Relaxed structures from a DFT study of these cases:
- an O vacancy with 2 N in place of 2 O beside it near the interface of orthorhombic Hf0.5Zr0.5O2(100) on amorphous Al2O3
- an O vacancy near the interface of orthorhombic Hf0.5Zr0.5O2(100) on amorphous Al2O3

They can include metastable forms and reference structures, such as a clean host or a free molecule. Learned potentials proposed many of the starting structures, and made any amorphous part.

A periodic cell (Al54Hf25N2O178Zr25, charge +4), relaxed in HSE06:
284
Lattice="11.3069 0 0 0.0483 11.343 0 0 0 24.4208" pbc="T T T"
O 6.225 1.569 0.125
O 7.116 3.966 0.093
O 3.623 8.172 0.088
O 4.495 10.764 0.083
O 1.413 3.4 0.191
O 4.699 4.484 0.25
O 7.47 8.733 0.155
O 8.659 6.116 0.255
O 8.928 2.166 0.448
O 10.07 10.117 0.38
O 1.812 11.001 0.532
O 11.16 6.496 0.569
Zr 6.426 11.06 0.925
Zr 1.909 1.64 1.141
Zr 4.144 6.383 1.051
Zr 8.857 4.247 1.185
Zr 11.095 8.384 1.228
Hf 1.08 5.061 1.432
Hf 3.244 9.723 1.44
Hf 9.863 0.629 1.545
Hf 5.534 3.017 1.465
Hf 7.539 7.225 1.52
O 3.778 1.811 1.829
O 8.162 10.957 1.985
O 10.642 4.053 2.112
O 1.529 8.613 2.089
O 5.911 6.21 2.268
O 9.454 7.926 2.434
O 0.405 1.144 2.505
O 2.798 5.641 2.533
O 5.077 10.204 2.462
O 7.294 3.406 2.588
O 6.051 1.204 2.726
O 3.846 7.996 2.723
O 1.623 3.394 2.8
O 8.348 5.666 2.823
O 10.575 10.268 2.84
O 0.389 6.383 3.146
O 7.104 8.554 3.131
O 2.644 10.943 3.114
O 9.382 1.78 3.21
O 4.877 3.943 3.225
Zr 4.334 0.629 3.699
Zr 8.8 9.664 3.687
Zr 11.137 2.892 3.773
Zr 2.105 7.418 3.772
Zr 6.574 5.119 3.852
Hf 7.54 1.834 4.069
Hf 3.069 4.08 4.104
Hf 9.875 6.37 4.06
Hf 5.315 8.644 4.063
Hf 0.803 10.896 4.071
O 3.183 2.017 4.65
O 10.009 4.342 4.694
O 5.449 6.614 4.729
O 0.959 8.863 4.677
O 7.726 11.112 4.653
O 0.147 1.274 5.136
O 2.414 5.817 5.141
O 9.213 8.1 5.099
O 4.684 10.381 5.118
O 6.928 3.53 5.213
O 5.799 1.288 5.4
O 1.3 3.545 5.414
O 8.082 5.829 5.386
O 3.541 8.112 5.373
O 10.353 10.37 5.408
O 8.846 2.038 5.827
O 11.12 6.581 5.827
O 6.608 8.856 5.818
O 2.085 11.092 5.824
O 4.339 4.29 5.855
Zr 1.951 1.779 6.367
Zr 8.734 4.084 6.374
Zr 4.229 6.35 6.374
Zr 11 8.632 6.356
Zr 6.498 10.883 6.362
Hf 9.97 0.616 6.675
Hf 5.488 2.865 6.742
Hf 0.943 5.145 6.688
Hf 7.753 7.42 6.683
Hf 3.247 9.691 6.697
O 3.758 1.75 7.338
O 10.555 4.02 7.319
O 6.077 6.272 7.277
O 8.312 10.835 7.321
O 1.512 8.592 7.356
O 0.432 1.125 7.749
O 2.706 5.666 7.729
O 7.27 3.388 7.809
O 9.516 7.95 7.769
O 5.025 10.192 7.796
O 8.438 5.671 7.983
O 3.895 7.933 7.978
O 10.677 10.174 7.998
O 6.104 1.143 8.09
O 1.573 3.381 8.052
O 2.67 10.842 8.446
O 9.395 1.748 8.482
O 4.904 4.026 8.478
O 0.369 6.323 8.476
O 7.181 8.532 8.475
Zr 4.328 0.569 9.024
Zr 11.051 2.893 9.01
Zr 6.639 5.14 8.967
Zr 2.111 7.39 8.951
Zr 8.883 9.698 8.988
Hf 3.064 4.043 9.264
Hf 9.856 6.373 9.318
Hf 5.368 8.583 9.33
Hf 0.788 10.95 9.251
Hf 7.596 1.836 9.4
O 5.433 6.533 9.832
O 3.327 2.078 9.992
O 10.008 4.354 9.989
O 7.743 11.127 9.982
O 1.216 8.974 10.171
O 2.424 5.741 10.263
O 0.158 1.294 10.356
O 6.913 3.559 10.429
O 9.277 8.102 10.431
O 4.709 10.298 10.513
O 8.073 5.835 10.57
O 3.572 7.995 10.57
O 10.321 10.434 10.561
O 1.334 3.571 10.74
O 5.829 1.256 10.805
O 2.127 11.231 10.936
O 8.888 2.038 11.138
O 6.696 8.822 11.083
O 4.311 4.254 11.181
O 11.176 6.659 11.166
Zr 1.906 1.754 11.514
Zr 4.168 6.233 11.493
Zr 10.983 8.762 11.628
Zr 6.601 10.754 11.618
Zr 8.694 4.107 11.663
Hf 2.902 9.562 11.659
Hf 0.943 5.205 11.914
Hf 5.412 2.825 11.97
Hf 7.87 7.341 11.953
Hf 10.076 0.66 12.134
O 5.886 6.624 12.424
O 10.576 4.198 12.619
O 3.601 1.933 12.843
O 2.528 6.131 12.791
O 1.488 8.538 12.836
O 8.414 10.755 12.777
O 0.462 1.657 12.929
O 7.091 3.172 12.966
O 11.128 10.356 13.006
O 8.262 5.636 13.13
O 9.6 8.064 13.118
N 4.344 8.674 13.166
O 5.578 0.169 13.376
O 2.764 10.683 13.501
O 9.505 2.012 13.795
O 7.269 8.366 13.778
Al 11.048 3.008 13.887
Al 5.752 7.558 13.925
O 1.503 3.871 13.972
N 3.916 7.918 14.081
Al 8.657 9.499 14.1
Al 3.862 0.441 14.24
Al 2.996 2.966 14.227
Al 2.06 7.242 14.209
Al 1.217 10.006 14.155
O 4.439 3.907 14.265
Al 7.985 2.635 14.352
O 0.341 6.398 14.48
Al 10.192 7.38 14.732
Al 7.737 5.625 14.823
Al 6.393 0.084 14.964
O 6.002 6.13 14.99
O 2.708 1.536 15.176
Al 4.451 5.262 15.336
O 1.56 8.575 15.337
O 10.03 9.066 15.343
O 7.098 1.605 15.389
O 8.197 4.026 15.413
O 2.726 5.878 15.427
O 7.716 10.329 15.388
O 10.931 3.783 15.523
Al 1 4.997 15.462
O 0.69 11.045 15.526
O 8.905 6.64 15.667
O 4.86 0.108 15.751
Al 1.864 0.639 16.54
Al 11.012 9.989 16.538
Al 9.536 3.805 16.607
O 2.855 10.359 16.8
Al 2.18 8.797 17.012
Al 7.394 1.902 17.118
O 4.413 5.01 17.081
Al 8.195 10.178 17.081
O 9.149 2.195 17.243
O 1.144 5.201 17.267
O 9.788 10.849 17.441
Al 4.315 11.127 17.433
O 6.864 6.254 17.516
Al 2.85 5.751 17.62
Al 8.7 6.768 17.578
O 7.901 8.53 17.581
O 7.237 0.231 17.744
O 0.575 1.227 17.701
O 6.49 3.181 17.708
O 5.273 9.379 17.678
O 3.035 1.15 17.844
O 9.532 5.071 17.763
O 2.982 7.486 17.83
O 0.654 9.231 17.829
Al 6.266 7.928 17.868
Al 5.944 4.763 17.96
O 10.302 7.289 18.128
Al 10.206 1.099 18.248
Al 11.214 5.769 18.49
O 5.004 0.04 19.083
Al 1.745 1.213 19.127
Al 11.268 8.334 19.255
O 3.113 5.478 19.419
O 1.006 6.913 19.448
Al 6.995 0.102 19.498
O 5.577 7.683 19.504
Al 5.012 9.447 19.499
O 10.232 2.158 19.725
O 1.678 2.937 19.744
O 5.853 4.904 19.713
O 8.156 6.635 19.849
Al 2.713 7.302 19.851
O 3.293 9.125 19.914
O 8.836 0.205 19.973
O 10.781 4.798 19.967
O 0.537 11.215 19.975
O 9.836 8.885 20.226
O 6.811 1.644 20.297
O 4.446 2.829 20.341
O 8.104 3.707 20.33
Al 3.071 3.942 20.285
O 6.53 10.017 20.348
Al 4.446 1.066 20.432
Al 0.093 3.232 20.445
Al 9.073 5.124 20.388
Al 6.423 6.416 20.36
O 2.768 0.546 20.454
Al 8.635 1.995 20.612
Al 6.258 3.364 20.576
Al 2.052 10.265 20.727
Al 10.289 10.6 20.676
O 0.886 8.903 20.927
Al 8.947 7.695 21.283
O 3.006 7.186 21.777
O 5.008 0.28 21.94
O 9.234 5.996 21.887
O 2.526 4.316 21.973
O 0.234 2.771 22.143
O 6.316 6.25 22.087
O 7.726 8.678 22.092
Al 6.332 10.278 22.092
O 8.777 2.091 22.38
O 6.263 3.484 22.351
Al 0.281 8.163 22.415
O 2.768 10.132 22.407
O 10.335 10.599 22.416
O 0.461 6.401 22.487
O 5.279 8.888 22.521
Al 2.114 5.917 22.674
Al 3.574 8.582 22.779
Al 1.811 2.991 22.941
O 9.888 8.062 22.962
Al 3.658 0.15 23.105
Al 6.546 7.78 23.131
O 2.747 1.606 23.401
Al 10.211 2.486 23.429
Al 6.049 4.959 23.44
Al 8.835 9.603 23.436
O 7.438 10.882 23.367
Al 7.373 2.465 23.477
Al 10.118 6.024 23.463
O 0.83 8.973 23.845
Al 0.258 10.713 23.82
O 10.09 4.224 23.873
O 11.15 1.126 24.266
O 2.423 5.837 24.394
O 5.954 6.667 24.367

A periodic cell (Al54Hf25N2O178Zr25, charge +4), relaxed in HSE06:
284
Lattice="11.3069 0 0 0.0483 11.343 0 0 0 24.4208" pbc="T T T"
O 6.224 1.573 0.124
O 7.123 3.965 0.091
O 3.636 8.166 0.093
O 7.51 8.701 0.131
O 4.512 10.748 0.087
O 1.422 3.4 0.183
O 4.704 4.481 0.241
O 8.668 6.111 0.247
O 8.931 2.168 0.445
O 10.08 10.114 0.377
O 1.83 11.007 0.518
O 11.17 6.498 0.555
Zr 6.419 11.083 0.952
Zr 1.909 1.644 1.145
Zr 4.151 6.378 1.052
Zr 8.86 4.246 1.185
Zr 11.095 8.378 1.233
Hf 1.083 5.061 1.424
Hf 3.245 9.722 1.444
Hf 9.862 0.63 1.546
Hf 5.532 3.022 1.466
Hf 7.545 7.221 1.519
O 3.781 1.81 1.824
O 8.163 10.954 1.982
O 10.646 4.057 2.105
O 1.527 8.623 2.087
O 5.911 6.208 2.259
O 9.449 7.927 2.431
O 0.401 1.145 2.501
O 2.792 5.646 2.527
O 5.071 10.212 2.469
O 7.29 3.408 2.587
O 6.048 1.204 2.725
O 3.841 8 2.724
O 1.62 3.394 2.79
O 8.345 5.666 2.819
O 10.565 10.273 2.843
O 0.38 6.395 3.133
O 7.094 8.557 3.12
O 2.636 10.949 3.11
O 9.375 1.784 3.204
O 4.869 3.949 3.217
Zr 4.323 0.635 3.705
Zr 8.79 9.667 3.691
Zr 11.131 2.898 3.773
Zr 2.095 7.426 3.774
Zr 6.568 5.122 3.853
Hf 7.537 1.838 4.075
Hf 3.06 4.087 4.1
Hf 9.869 6.373 4.061
Hf 5.308 8.648 4.065
Hf 0.793 10.9 4.074
O 3.17 2.025 4.64
O 9.998 4.346 4.688
O 5.438 6.619 4.722
O 0.943 8.868 4.674
O 7.715 11.114 4.653
O 0.131 1.28 5.13
O 2.399 5.823 5.133
O 9.197 8.104 5.096
O 4.669 10.386 5.116
O 6.912 3.533 5.207
O 5.794 1.289 5.406
O 1.286 3.552 5.4
O 8.07 5.834 5.385
O 3.529 8.117 5.373
O 10.336 10.376 5.414
O 8.833 2.045 5.823
O 4.326 4.297 5.846
O 11.105 6.591 5.82
O 6.596 8.864 5.815
O 2.07 11.1 5.817
Zr 1.933 1.788 6.364
Zr 8.711 4.088 6.38
Zr 4.216 6.355 6.374
Zr 10.975 8.64 6.362
Zr 6.478 10.886 6.367
Hf 9.949 0.623 6.683
Hf 5.47 2.869 6.747
Hf 0.923 5.15 6.681
Hf 7.734 7.424 6.687
Hf 3.23 9.7 6.695
O 3.743 1.744 7.312
O 10.532 4.031 7.315
O 6.06 6.283 7.272
O 1.489 8.61 7.348
O 8.281 10.86 7.333
O 0.41 1.135 7.742
O 2.683 5.681 7.717
O 7.248 3.396 7.802
O 9.49 7.961 7.77
O 5.003 10.204 7.794
O 1.552 3.394 8.027
O 8.412 5.678 7.984
O 3.874 7.947 7.977
O 10.641 10.188 8.008
O 6.065 1.165 8.134
O 2.642 10.846 8.442
O 9.362 1.759 8.489
O 4.88 4.047 8.456
O 0.344 6.339 8.463
O 7.155 8.552 8.476
Zr 2.085 7.412 8.943
Zr 4.286 0.575 9.033
Zr 11.035 2.9 9.008
Zr 6.616 5.139 8.972
Zr 8.839 9.725 9.007
Hf 3.041 4.064 9.245
Hf 9.831 6.386 9.31
Hf 5.346 8.607 9.336
Hf 0.76 10.96 9.255
Hf 7.574 1.825 9.436
O 5.42 6.563 9.821
O 3.277 2.089 9.927
O 9.999 4.368 9.99
O 7.692 11.126 10.022
O 2.395 5.764 10.245
O 1.181 8.985 10.163
O 0.118 1.3 10.341
O 6.911 3.566 10.425
O 9.24 8.114 10.432
O 4.674 10.314 10.522
O 8.055 5.84 10.571
O 3.539 8.017 10.566
O 10.289 10.443 10.574
O 1.305 3.586 10.703
O 5.807 1.272 10.94
O 2.096 11.236 10.943
O 4.319 4.302 11.108
O 11.139 6.669 11.14
O 6.653 8.827 11.11
O 8.878 2.046 11.152
Zr 1.893 1.774 11.499
Zr 4.145 6.258 11.468
Zr 10.949 8.764 11.616
Zr 8.682 4.112 11.661
Hf 2.879 9.581 11.679
Zr 6.525 10.749 11.702
Hf 0.908 5.218 11.87
Hf 5.359 2.898 12.021
Hf 7.844 7.34 11.952
Hf 10.053 0.666 12.139
O 5.873 6.58 12.419
O 10.598 4.187 12.622
O 3.535 2.072 12.686
O 2.504 6.078 12.781
O 1.445 8.5 12.813
O 8.368 10.761 12.813
O 0.452 1.632 12.923
O 7.093 3.199 12.976
O 11.078 10.341 13.025
O 8.274 5.637 13.136
O 9.583 8.054 13.12
N 4.32 8.616 13.15
O 2.704 10.626 13.537
O 5.503 11.2 13.55
O 9.515 2.022 13.792
O 7.248 8.331 13.796
Al 11.065 2.996 13.894
Al 5.727 7.52 13.916
O 1.539 3.753 14.085
N 3.882 7.873 14.072
Al 8.641 9.475 14.113
Al 1.149 9.95 14.139
Al 3.043 2.81 14.22
Al 2.024 7.188 14.18
Al 8.006 2.663 14.345
O 4.466 3.816 14.269
O 0.33 6.323 14.447
Al 10.2 7.344 14.719
Al 7.735 5.627 14.826
Al 3.803 11.23 14.793
Al 6.428 0.075 15.001
O 5.989 6.094 14.983
O 2.748 1.415 15.243
Al 4.45 5.198 15.312
O 1.439 8.499 15.312
O 7.171 1.589 15.36
O 8.189 4.034 15.439
O 2.737 5.851 15.416
O 10.034 9.029 15.351
O 7.739 10.297 15.426
O 10.907 3.765 15.54
Al 1.017 4.935 15.455
O 0.699 10.985 15.575
O 8.908 6.634 15.675
O 5.052 0.272 16.015
O 3.24 10.117 16.226
Al 1.68 0.743 16.521
Al 9.526 3.807 16.635
Al 11.036 9.886 16.564
Al 2.285 8.773 16.866
Al 7.368 1.88 17.1
O 4.419 4.964 17.063
Al 8.235 10.163 17.106
O 9.116 2.203 17.28
O 1.166 5.185 17.257
O 6.872 6.241 17.52
O 9.846 10.797 17.471
Al 4.358 10.957 17.474
Al 2.872 5.748 17.579
Al 8.735 6.786 17.582
O 7.913 8.519 17.613
O 0.504 1.367 17.706
O 6.469 3.152 17.716
O 7.29 0.217 17.766
O 9.558 5.097 17.782
O 3.042 7.484 17.775
O 0.842 9.283 17.818
O 5.289 9.349 17.764
O 2.809 0.592 17.88
Al 6.288 7.899 17.906
Al 5.949 4.746 17.952
O 10.375 7.345 18.057
Al 10.15 1.097 18.281
Al 11.253 5.792 18.465
O 5.018 0.053 19.111
Al 1.65 1.107 19.182
Al 0.045 8.365 19.231
O 3.133 5.464 19.391
O 1.056 6.926 19.418
Al 7.001 0.119 19.502
O 5.62 7.664 19.552
Al 5.068 9.418 19.585
O 1.713 2.884 19.719
O 5.871 4.894 19.708
O 10.256 2.17 19.753
O 8.208 6.634 19.818
Al 2.761 7.282 19.837
O 8.877 0.222 19.938
O 10.839 4.811 19.948
O 3.334 9.111 19.915
O 0.537 11.186 19.949
O 9.887 8.88 20.197
O 6.849 1.647 20.32
O 4.462 2.811 20.318
O 8.129 3.722 20.328
Al 3.087 3.924 20.263
Al 0.136 3.242 20.434
Al 9.124 5.121 20.362
Al 6.483 6.383 20.365
O 6.572 10.038 20.376
O 2.757 0.542 20.508
Al 4.438 1.053 20.465
Al 8.66 2.013 20.622
Al 6.277 3.357 20.574
Al 2.102 10.233 20.748
Al 10.292 10.592 20.67
O 0.925 8.896 20.929
Al 8.993 7.697 21.269
O 3.045 7.169 21.767
O 2.54 4.304 21.949
O 9.273 5.994 21.863
O 5.017 0.274 21.961
O 0.256 2.775 22.135
O 6.378 6.231 22.087
O 7.763 8.671 22.075
Al 6.351 10.289 22.121
O 6.272 3.478 22.347
O 8.791 2.091 22.385
Al 0.313 8.158 22.419
O 2.805 10.102 22.417
O 10.354 10.598 22.405
O 0.49 6.398 22.475
O 5.314 8.873 22.507
Al 2.139 5.906 22.662
Al 3.614 8.557 22.788
Al 1.83 2.987 22.937
O 9.917 8.057 22.947
Al 3.661 0.139 23.125
Al 6.59 7.765 23.122
O 2.763 1.604 23.401
Al 10.227 2.489 23.427
Al 6.061 4.955 23.439
Al 8.849 9.591 23.439
O 7.458 10.877 23.387
Al 7.386 2.463 23.483
Al 10.132 6.02 23.455
O 0.842 8.977 23.85
Al 0.265 10.713 23.824
O 10.102 4.224 23.868
O 11.155 1.126 24.264
O 2.435 5.829 24.383
O 5.952 6.666 24.353

A periodic cell (Al54Hf25N2O178Zr25, charge +3, net moment 1 μB), relaxed in HSE06:
284
Lattice="11.3069 0 0 0.0483 11.343 0 0 0 24.4208" pbc="T T T"
O 6.222 1.581 0.121
O 7.131 3.97 0.091
O 3.645 8.165 0.1
O 7.519 8.696 0.135
O 4.52 10.747 0.093
O 1.427 3.401 0.198
O 4.71 4.484 0.248
O 8.673 6.107 0.253
O 10.089 10.107 0.379
O 8.939 2.164 0.454
O 1.84 11.004 0.521
O 11.174 6.497 0.557
Zr 6.427 11.095 0.972
Zr 4.161 6.38 1.069
Zr 1.924 1.644 1.158
Zr 8.868 4.242 1.2
Zr 11.109 8.375 1.247
Hf 1.09 5.064 1.443
Hf 5.543 3.027 1.475
Hf 7.558 7.217 1.532
Hf 3.262 9.72 1.459
Hf 9.876 0.624 1.554
O 3.793 1.811 1.827
O 8.179 10.949 1.978
O 10.658 4.048 2.109
O 1.552 8.605 2.081
O 5.929 6.192 2.264
O 9.465 7.92 2.433
O 0.419 1.137 2.506
O 2.81 5.636 2.537
O 5.091 10.207 2.473
O 7.307 3.402 2.585
O 6.065 1.199 2.713
O 3.865 7.992 2.728
O 1.634 3.39 2.8
O 8.361 5.662 2.828
O 10.587 10.263 2.834
O 0.399 6.386 3.132
O 7.114 8.549 3.126
O 2.656 10.94 3.114
O 9.397 1.777 3.206
O 4.886 3.939 3.229
Zr 4.35 0.626 3.72
Zr 8.82 9.653 3.707
Zr 11.153 2.885 3.787
Zr 2.12 7.414 3.785
Zr 6.587 5.117 3.873
Hf 7.558 1.83 4.079
Hf 3.078 4.072 4.119
Hf 9.891 6.356 4.078
Hf 5.333 8.634 4.085
Hf 0.814 10.886 4.083
O 3.19 2.009 4.644
O 7.728 11.105 4.637
O 10.018 4.328 4.688
O 5.463 6.607 4.731
O 0.956 8.852 4.652
O 0.154 1.266 5.133
O 2.421 5.812 5.138
O 9.219 8.086 5.094
O 4.694 10.375 5.123
O 6.939 3.522 5.204
O 5.804 1.286 5.373
O 1.314 3.53 5.413
O 8.097 5.815 5.398
O 3.559 8.105 5.373
O 10.361 10.359 5.395
O 8.85 2.023 5.822
O 11.131 6.565 5.82
O 6.62 8.845 5.82
O 2.092 11.076 5.825
O 4.349 4.285 5.854
Zr 1.954 1.766 6.388
Zr 8.748 4.069 6.4
Zr 4.223 6.346 6.4
Zr 11.006 8.619 6.364
Zr 6.506 10.884 6.369
Hf 9.986 0.601 6.689
Hf 5.494 2.857 6.737
Hf 0.958 5.129 6.71
Hf 7.744 7.4 6.706
Hf 3.256 9.676 6.717
O 3.776 1.716 7.32
O 10.572 3.989 7.317
O 6.068 6.251 7.282
O 1.534 8.557 7.29
O 8.319 10.812 7.298
O 0.451 1.1 7.74
O 2.725 5.641 7.725
O 7.263 3.389 7.783
O 9.515 7.934 7.758
O 5.043 10.181 7.803
O 6.137 1.127 8.026
O 1.603 3.362 8.049
O 8.429 5.651 7.999
O 3.894 7.933 7.992
O 10.665 10.174 7.973
O 9.409 1.75 8.467
O 4.908 3.969 8.503
O 0.374 6.269 8.454
O 7.164 8.508 8.487
O 2.687 10.805 8.469
Zr 4.372 0.554 9.012
Zr 11.096 2.852 9.028
Zr 6.619 5.133 9.009
Zr 2.095 7.378 8.967
Zr 8.881 9.689 8.993
Hf 3.082 3.987 9.326
Hf 9.867 6.364 9.319
Hf 0.813 10.846 9.262
Hf 7.601 1.853 9.37
Hf 5.358 8.565 9.372
O 5.383 6.529 9.847
O 0.935 8.819 9.917
O 7.735 11.138 9.937
O 3.256 1.97 9.972
O 10.071 4.341 10.01
O 0.167 1.213 10.328
O 2.434 5.708 10.254
O 7.004 3.566 10.379
O 9.252 8.096 10.405
O 4.723 10.308 10.544
O 8.091 5.827 10.57
O 3.491 8.025 10.613
O 10.28 10.437 10.562
O 5.799 1.305 10.685
O 1.34 3.471 10.72
O 8.877 2.017 11.133
O 11.123 6.627 11.127
O 6.694 8.828 11.112
O 2.038 10.962 11.065
O 4.366 4.237 11.238
Zr 1.889 1.575 11.523
Zr 4.119 6.258 11.577
Zr 10.986 8.757 11.573
Zr 6.603 10.811 11.582
Zr 8.669 4.095 11.659
Hf 0.867 5.133 11.801
Hf 7.887 7.338 11.945
Hf 3.186 9.516 11.996
Hf 10.032 0.639 12.122
Hf 5.338 2.698 12.08
O 5.929 6.635 12.375
O 10.585 4.165 12.64
O 8.412 10.696 12.718
O 3.468 2.019 12.756
O 2.395 5.985 12.776
O 1.385 8.525 12.785
O 0.417 1.63 12.928
O 7.062 3.231 12.956
O 8.278 5.619 13.144
O 9.634 8.031 13.086
O 10.992 10.34 13.06
O 5.845 0.52 13.213
N 3.881 7.966 13.459
N 4.684 9.108 13.472
O 2.579 10.689 13.638
O 9.456 2.036 13.817
O 7.363 8.236 13.836
Al 11.027 2.986 13.92
Al 5.738 7.602 13.851
Al 2.025 7.203 14.086
Al 8.674 9.486 14.058
Al 1.037 9.933 14.143
O 1.497 3.727 14.181
Al 2.993 2.795 14.275
Al 7.947 2.712 14.354
O 4.417 3.782 14.377
O 0.311 6.357 14.488
Al 10.161 7.327 14.69
Al 6.413 0.207 14.837
Al 7.67 5.692 14.806
O 5.893 6.195 14.969
Al 3.538 11.186 14.979
O 2.652 1.427 15.34
Al 4.402 5.227 15.314
O 1.535 8.509 15.262
O 10.027 9.02 15.343
O 7.713 10.392 15.309
O 7.097 1.68 15.419
Al 0.975 4.966 15.45
O 2.739 5.947 15.391
O 8.094 4.089 15.463
O 10.833 3.805 15.555
O 0.645 10.98 15.618
O 8.885 6.631 15.684
O 4.999 0.124 15.84
O 3.109 10.168 16.402
Al 1.591 0.755 16.607
Al 9.453 3.849 16.635
Al 10.946 9.911 16.588
Al 2.206 8.748 16.89
Al 8.139 10.212 17.013
Al 7.321 1.931 17.135
O 4.386 5.005 17.076
O 9.061 2.25 17.326
O 1.149 5.209 17.253
O 9.747 10.832 17.445
O 6.84 6.264 17.521
O 7.868 8.558 17.544
Al 4.351 10.998 17.487
Al 2.844 5.771 17.599
Al 8.702 6.808 17.556
O 7.212 0.245 17.746
O 0.431 1.344 17.786
O 6.4 3.164 17.802
O 9.507 5.114 17.812
O 3.002 7.504 17.817
O 0.757 9.272 17.815
O 5.263 9.383 17.769
O 2.807 0.707 17.916
Al 6.259 7.926 17.891
Al 5.907 4.778 17.97
O 10.328 7.35 18.077
Al 10.059 1.108 18.326
Al 11.219 5.799 18.462
O 4.999 0.083 19.118
Al 1.629 1.132 19.231
Al 11.308 8.363 19.244
O 3.102 5.48 19.409
O 1.019 6.931 19.42
Al 6.984 0.135 19.494
O 5.605 7.691 19.545
Al 5.047 9.434 19.591
O 1.691 2.906 19.746
O 5.836 4.929 19.728
O 10.234 2.194 19.794
O 8.178 6.665 19.833
O 8.879 0.248 19.894
O 10.819 4.825 19.95
Al 2.721 7.301 19.855
O 3.317 9.13 19.932
O 0.539 11.183 19.995
O 9.863 8.901 20.208
O 6.843 1.656 20.331
O 4.447 2.825 20.33
O 8.102 3.746 20.326
Al 3.072 3.94 20.279
Al 9.1 5.145 20.344
Al 6.459 6.416 20.377
O 6.559 10.058 20.375
O 2.743 0.555 20.542
Al 4.42 1.069 20.484
Al 0.115 3.268 20.46
Al 8.639 2.046 20.637
Al 6.258 3.377 20.566
Al 10.277 10.605 20.682
Al 2.082 10.241 20.772
O 0.917 8.883 20.935
Al 8.977 7.705 21.282
O 3.03 7.178 21.778
O 9.267 5.998 21.86
O 5.011 0.278 21.968
O 2.539 4.311 21.968
O 6.368 6.249 22.098
O 7.75 8.687 22.079
Al 6.349 10.294 22.128
O 0.254 2.783 22.152
O 6.265 3.491 22.345
O 8.782 2.1 22.393
Al 0.307 8.146 22.425
O 2.797 10.106 22.433
O 10.336 10.611 22.414
O 0.485 6.388 22.481
O 5.307 8.879 22.509
Al 2.137 5.91 22.683
Al 3.608 8.562 22.801
O 9.909 8.062 22.941
Al 1.828 2.991 22.954
Al 3.659 0.139 23.141
Al 6.585 7.777 23.138
O 2.767 1.609 23.409
Al 10.223 2.486 23.441
Al 6.062 4.963 23.448
O 7.457 10.88 23.393
Al 7.376 2.473 23.485
Al 10.126 6.013 23.459
Al 8.847 9.597 23.451
O 0.842 8.973 23.846
Al 0.269 10.709 23.831
O 10.099 4.221 23.871
O 11.161 1.121 24.266
O 2.44 5.835 24.398
O 5.956 6.671 24.365
